clean (110) face of GaAs, reaction PH3(g) → PH2* + H* (dissociative adsorption; PH2 goes to the Ga atom and H to the Bi atom) at two bonded surface atoms (bare Ga and bare Bi), 1.35 nm² supercell by rev-vdW-DF2//r2SCAN+rVV10 (remark: r2SCAN+rVV10 missed its lab check on barriers; a higher saddle may lie on the way) → activation barrier (from the adsorbed state) 1.49 eV, transition-state energy (relative to the separated reactants) 0.86 eV, reverse barrier 0.67 eV
scission by HF(aq) with H$_{3}$PO$_{4}$(aq) of the Si–N bond in the Si(NHSiH$_{3}$)(NH$_{2}$)$_{2}$-NH$_{2}$ cluster model of SiN_x, extra explicit H2O: 3, etchant: 1 mol/L, preassociated, mechanism: associative by ωB97M-V/C-PCM//B3LYP-D4 (remark: this method missed its lab check) → Gibbs energy of the fourth transition state relative to the separated reactants (Si-O breaks and H transfer, 25 °C) -9.3 kJ/mol, Gibbs energy of the fourth intermediate relative to the separated reactants (adduct, 25 °C) -71.3 kJ/mol, Gibbs energy of the fifth transition state relative to the separated reactants (Si-N breaks, 25 °C) -45.1 kJ/mol, Gibbs energy of the product complex relative to the separated reactants (25 °C) -97.8 kJ/mol
cubic Y2O3 [Ia-3], Ca on Y's site next to N on O's site, charge +2, spin 1, on the Y site with 6 O at a mean 2.28 Å, about C1 symmetry, nucleus: Y with 6 O at 2.16 to 2.63 Å, 3.4 Å from the atom with the most spin by HSE06 (remark: the isotropic part lacks core polarization) → isotropic ⁸⁹Y hyperfine coupling a -2.35 MHz, axial ⁸⁹Y hyperfine coupling b (A∥ = a + 2b) -0.58 MHz
the aqueous oxidation of the Si-Si bond of SiF3-SiH2F (a cluster model of silicon) by HO2⁻, 3 further explicit waters, etchant at 1 mol/L, multistep oxidation by LC-ωPBE-D3(BJ)/SMD//B3LYP-D4 (remark: this method missed its lab check; the change with temperature is unreliable) → log10 of the Eyring rate per bond in s⁻¹ (80 °C, 1 mol/L of etchant) 2.7
Ge(110) with one F bonded to every outermost Ge atom, etch step (*Ge)(*GeF)GeF2 + H(g) → (*GeF)GeHF2 + *Ge• (H• breaking the Ge-Ge back bond; once the site has reacted with 1 F2), 1.36 nm² supercell by r2SCAN+rVV10 (remark: not checked against measurements) → reaction energy (from the separated reactants to the product) -1.95 eV
amorphous Ga-Zn oxide (Ga:Zn = 1:1), Zn atom (bonded to 4 O; 2.94 Å from the defect) at interstitial H (charge +1; as a hydroxyl; nearest metals Ga at 2.4 Å, Ga at 2.5 Å, Ga at 2.6 Å, Zn at 2.9 Å and Zn at 3.1 Å) by r2SCAN (remark: not checked against measurements; a learned potential made the glass; includes a lasting rearrangement of the glass; without the cell's charged background, about 0.2 eV higher per unit of positive charge; with the core hole its sign may differ) → initial-state Zn 1s binding-energy shift (relative to its element's mean in the defect-free film) -0.28 eV, initial-state Zn 1s binding-energy shift (relative to the same atom without the defect) 0.02 eV
non-crystalline Ga-Zn oxide of metal composition Ga:Zn = 2:1, O atom (bonded to 2 Ga and 1 Zn at 1.88 to 2.03 Å), sample 3, generated by quenching, no defect introduced by LAK on r2SCAN geometries (remark: such values missed their lab check; a learned potential made the glass) → quadrupole coupling C_Q of ¹⁷O 5.45 MHz
acidic Si–O hydrolysis (cluster: Si(OH)$_{3}$-OSi(OH)$_{2}$F, model for: SiO$_{2}$, etchant: aq. H$_{3}$O⁺), with 3 extra explicit water molecules and 1 M etchant, via an associative route by PBE0-D3(BJ)/SMD//B3LYP-D4 (remark: this method missed its lab check; a structure keeps a stray imaginary mode; probably too high, as the hydronium must stay beside the bond) → Gibbs energy barrier at 25 °C (largest rise from the reactants or any minimum reached first) 89.7 kJ/mol, log10 of the Eyring rate per bond in s⁻¹ (25 °C, 1 mol/L of etchant) -2.9
bare InAs(110), etch step (*As)(*AsH)(*F)InF2 → the surface without it + InF3(g) (InF3 leaving; once the site has reacted with 3 HF), 1.57 nm² cell by r2SCAN+rVV10 (remark: not checked against measurements; it's only for a move to another site) → reaction energy (to the adsorbed products, before desorption) 0.27 eV
monoclinic ZrO$_{2}$ [P2$_{1}$/c], defect pair of an Al substitutional on Zr and a N substitutional on O, charge +3, spin 1/2, on the O site with 3 Zr at a mean 2.09 Å, about C1 symmetry, nucleus: Zr with 7 O at 2.03 to 2.40 Å, 3.38 Å from the atom with the most spin by r2SCAN on HSE06 geometries (remark: the isotropic part is numerically unsure by about 3 MHz; the isotropic part lacks core polarization; in a test radical the isotropic part was over 25% off the all-electron value) → isotropic ⁹¹Zr hyperfine coupling a -4.58 MHz
a single Pd adatom on bare GaAs(110) by transition-state theory on r2SCAN+rVV10 (remark: this method missed its lab check on barriers; it lies within the top layers, so is no ordinary adatom) → rate per path of hopping in the easiest direction (25 °C) 25000 s⁻¹, rate per path of hopping in the easiest direction (100 °C) 930000 s⁻¹, rate per path of hopping in the easiest direction (250 °C) 5.8e+07 s⁻¹, rate per path of hopping in the easiest direction (400 °C) 5.8e+08 s⁻¹
bare Al(111) surface, reaction Me* → CH2* + H* (ligand's decomposition on a metal; following CH4 → Me* + H), 1.10 nm² supercell by rev-vdW-DF2//r2SCAN+rVV10 → activation barrier 1.81 eV, reverse barrier 0.91 eV
gas-phase protolysis MoO2(acac)2 + HCOOH → MoO2(HCOO)(acac) + Hacac, Hacac: acetylacetone (enol), acac: acetylacetonate by ωB97X-D3(BJ) → activation entropy at 298 K and 1 bar (from separated reactants, singlet path) -176.9 J/(mol K), zero-point contribution to the activation enthalpy (from separated reactants, singlet path) -6.8 kJ/mol
a-SiO$_{2}$ terminated by OH at an areal density of 4.1 nm⁻², band of the symmetric C-H stretch of CH2 bonded to two C (mixed with the symmetric C-H stretch of CH3 bonded to C; one mode per cell) at the reacting site before the step O-H* + O-Si(nPr)Cl2* → (O)2Si(nPr)Cl* + HCl (earlier: Si(nPr)Cl3 binds at O-H and loses Cl as HCl), 1.5 nm² surface cell by rev-vdW-DF2 (remark: such values missed their lab check in r2SCAN+rVV10; one small patch, and a learned potential made the glass) → harmonic wavenumber 2938 cm-1
4H-SiC(000-1) terminated by one H per top-layer C atom, after adsorption of 6.1 HF nm⁻², 0.98 nm² supercell by r2SCAN+rVV10 (remark: a rebuilt layer, which a real surface needn't reach; on the hexagonally stacked one of this polytype's two terraces) → mean Bader charge before the modification (surface C bonded to 1 H of the added atoms) -2.42 e, mean Bader charge after the modification (surface C bonded to 1 H of the added atoms) -1.71 e, mean length of the intact back bonds to Si before the modification (surface C bonded to 1 H of the added atoms) 1.877 Å, mean length of the intact back bonds to Si after the modification (surface C bonded to 1 H of the added atoms) 1.863 Å
SiH3(NMe2) adsorbed on bare Ni(100), coverage 1.04 per nm², reacted: split into SiC2H6N (on Ni) and 3 × H (on Ni), 3 Si-H bonds opened by vdW-DF2 (remark: the same calculation in r2SCAN+rVV10 missed its lab check) → reactive adsorption energy from the gas (negative if exothermic) -2.26 eV
wurtzite AlN with Be on 12.5% of the cation sites and Zr on 12.5% of the cation sites, stress-free, one quasi-random Al36Be6Zr6N48 cell, uniform polarization reversal through the layered hexagonal structure by r2SCAN (remark: not checked against measurements) → switching barrier 181.5 meV per formula unit, energy of the reversed state relative to the start, with the dopants left in place -3.6 meV per formula unit, spontaneous polarization (half the charge switched along c) 120.1 μC/cm²
the reactant complex of the gas-phase abstraction Co(acac)2 + CH3 → Co(CH3C(O)CHC(CH2)O)(acac) + CH4, quintet; acac: acetylacetonate by r2SCAN-D4//ωB97X-D3(BJ) (remark: not checked against measurements) → enthalpy at 298 K relative to the separated reactants -5.8 kJ/mol
aqueous oxidation of the Ge-Ge bond of Ge(OH)2-Ge on an edge of a ten-atom cage cut from germanium and capped with H, as on a (100) face (a cluster model of germanium) by H2O2, +3 explicit H₂O, c(etchant) = 1 mol/L, stepwise oxidation, alternative to the most favorable path found by r2SCAN-D4/SMD//B3LYP-D4 (remark: this method missed its lab check; ωB97M-V's barriers for Ge and SiGe are far above those from measured etch rates) → Gibbs energy barrier at 25 °C (largest rise from the reactants or any minimum reached first) 82.6 kJ/mol
amorphous In-Ga-Zn oxide (In:Ga:Zn = 1:4:1), O atom (bonded to 2 In and 2 Ga at 1.87 to 2.44 Å), defect-free, quenched sample 6 by LAK on r2SCAN geometries (remark: such values missed their lab check; a learned potential made the glass) → quadrupole coupling C_Q of ¹⁷O 2.87 MHz
amorphous MgSiO3, reaction Mg-O + NH3 → Mg-NH2 + H-O of one molecule with one Mg-O bond, at one 2.19 Å bond picked as typical, with the attacked Mg bonded to 6 O, and the leaving O to 1 Si and 3 Mg at angles of 90°, 90° and 99° to the bond by r2SCAN+rVV10 (remark: this method missed its lab check on reaction energies; a learned potential made the glass; other bonds change too; the search is unsure in glasses with a metal) → free energy of reaction (each gas at 1 bar, 25 °C) 1.75 eV, free energy of reaction (each gas at 1 bar, 400 °C) 2.38 eV, free energy of reaction (each gas at 1 bar, 900 °C) 3.16 eV
polar orthorhombic (Pca21) Hf0.5Zr0.5O2 with Ba on 6.25% of the cation sites and W on 6.25% of the cation sites, stress-free, one quasi-random Hf14Zr14Ba2W2O64 cell, lowest unconstrained path found for polarization reversal in 32 formula units by LDA (remark: not checked against measurements) → switching barrier 9.8 meV per formula unit
Al(CH$_{3}$)F* fragmentation step giving AlF* + CH$_{3}$* on an Pt(111) slab by RPBE//rev-vdW-DF2 (remark: a bond is so stretched that an adsorbate may be little more than its pieces; the top lies below the separated reactants or products) → activation barrier from the adsorbed reactant -0.01 eV
gas-phase ZrH$_{3}$Cl···SiH$_{4}$ adduct formed prior to ligand exchange to ZrH$_{4}$ and SiH$_{3}$Cl, in the singlet electronic state by PW6B95-D3(BJ)//ωB97X-D3(BJ) (remark: not checked against measurements) → enthalpy at 298 K relative to the separated reactants -43.1 kJ/mol
Ge$_{4}$Se$_{3}$S [P-1], Mo substitutional on Ge, ordered alloy, Wyckoff position 2i with 1 S and 2 Se neighbors at an average distance of 2.53 Å by DD-RSH-CAM (remark: a charge may not be stable) → lowest stable charge -2 e
W substituting for Mo at the (211) twin boundary in C11b MoSi2, one solute atom per 0.85 nm² by PBEsol (remark: not checked against measurements) → Rice-Wang change in the work of separation per solute atom (negative if embrittling) (solute at its most stable site on either fracture surface) 0.00 eV
amorphous SiO_x (x = 1.75) in a supercell of composition Si$_{40}$O$_{70}$, reaction Si-O + HCl → Si-Cl + H-O of one molecule with one Si-O bond, for one representative 1.63 Å Si–O bond, attacked Si coordinated by 4 O, leaving O by 2 Si, Si–O–Si angle 137° by r2SCAN+rVV10 (remark: barely checked against measurements; the glass is a bond-switching model; probably about 0.2 eV too low, to judge by coupled cluster on molecules) → transition-state energy (relative to the free gas and the empty glass) 1.45 eV, activation barrier (from the molecule's lowest state beside the bond) 1.71 eV
hydroxylated bixbyite In2O3(111), with 3.4 bridging OH per nm², reaction O-H* + SnBr4 → O-SnBr3* + HBr (first ligand exchange), 1.78 nm² cell by HSE06-D3(BJ)//r2SCAN+rVV10 (remark: r2SCAN+rVV10 missed its lab check on barriers; a lower path may exist; the saddle may be that of another motion) → activation barrier (from an intermediate) 1.91 eV, transition-state energy (relative to the separated reactants) -0.75 eV, reverse barrier (from an intermediate) 1.04 eV, overall barrier (largest rise from any state to a later one, desorption included) 2.37 eV
ZrHfO$_{4}$ [Pc], Si substitutional on Hf, net magnetization 1 μB (q = -1), 0 μB (q = -2) by r2SCAN (remark: a lower electronic state was found; the host also self-traps holes; such values missed their lab check) → emission width at 0 K (hole capture at charge -2) 0.59 eV
gas-phase dissociation NbF4(OiPr)⁻ → NbF3(OiPr)⁻ + F by ωB97M-V//ωB97X-D3(BJ) (remark: not checked against measurements) → dissociation energy at 0 K 5.68 eV
rutile SnO$_{2}$, C substitutional on O, q = -1, 1 unpaired spin, defect density 1e20 cm⁻³, without phonon-carrier scattering by PBEsol (partly with r2SCAN force constants) + T-matrix and Boltzmann transport (remark: the same calculation in r2SCAN missed its lab check on dopants that give free carriers; the defect's scattering is probably a little low; leaves out scattering by the defect's spin or reorientation) → lattice thermal conductivity at 300 K (perpendicular to c) 30.0 W/(m K), lattice thermal conductivity at 300 K (along c) 43.6 W/(m K)
Cl-decorated V_S near the interface between amorphous SiO$_{2}$ and monolayer MoS$_{2}$, 1.5 Å from interface 1 in monolayer MoS$_{2}$ by HISS (remark: one site in one model; not checked against measurements) → binding energy (positive if bound) relative to a free Cl atom (charge +1 before and after) 4.56 eV, binding energy (positive if bound) relative to a free Cl atom (charge 0 before and after) 3.26 eV, binding energy (positive if bound) relative to a free Cl atom (Fermi level at the VBM of monolayer MoS2) 4.51 eV, binding energy (positive if bound) relative to a free Cl atom (Fermi level at mid-gap of monolayer MoS2) 3.44 eV